## germanium (Ge), vacancy next to a substitutional carbon dopant, at the measured lattice, charge -3, spin 1/2, about Cs symmetry, nucleus: Ge with 4 Ge at 2.45 to 2.49 Å, 3.54 Å from the atom with the most spin, mean of 2 alike
PBEsol on HSE06 geometries results
remark: the isotropic part lacks core polarization
a$_{iso}$(⁷³Ge): -12.1 MHz
⁷³Ge dipolar hyperfine constant T (A∥ = a$_{iso}$ + 2T): -2.06 MHz